Computed values

r2SCAN gives CrAu7Bi in P4mm, #99 a largest site-resolved magnetic moment of 3.80 Bohr magnetons, a saturation magnetic polarisation Js of 0.00 T, an absolute value of the spin polarization at EF of 0.00 % and a lowest energy among non-FM spin configurations, referenced to FM of -5 meV per magnetic atom.